First-principles data

bare Ru(0001) versus methylated amorphous SiO2 (a model of SiOCH), with 2.8 Si-CH3 and 1.4 OH per nm², initial uptake of tricarbonyl(trimethylenemethane)ruthenium after the inhibitor 2,2,6,6-tetramethyl-3,5-heptanedione (enol) (100 Pa; a layer with a one-molecule gap in each cell wherever it stays), precursor at 10 Pa | transition-state theory on optB88-vdW//r2SCAN+rVV10 (no better than guessing on published processes) (remark: r2SCAN+rVV10 missed its lab check on sticking probabilities; first steps on ideal surfaces, not a film's selectivity; one patch of a glass that a learned potential made; the limits are for a further step that takes 1 s or no time; the slab may have a lower form; this approach missed its lab check on selectivity; uptake on Ru(0001) is rough; uptake on SiOCH may be too low) | lower limit of log10 of the uptake rate on Ru(0001) over that on SiOCH (250 °C) 7.5 | lower limit of log10 of the uptake rate on Ru(0001) over that on SiOCH (350 °C) 7.0 | upper limit of log10 of the uptake rate on Ru(0001) over that on SiOCH (250 °C) 9.1 | upper limit of log10 of the uptake rate on Ru(0001) over that on SiOCH (350 °C) 10.5